According to TASK, Zn_Hf near the a-HfO2/a-InGaZn4O7 interface (z = 1.7 Å into a-HfO2 (z = 0 at interface 1), bonding neighbors: 7 O) (remark: one site in one model; one charge is only metastable; the glass itself may hold the carrier; includes a wider rearrangement of the stack; the same calculation in HSE06 missed its lab check) has a transition level above valence band of amorphous InGaZn4O7 (-1/-2) of 0.06 eV.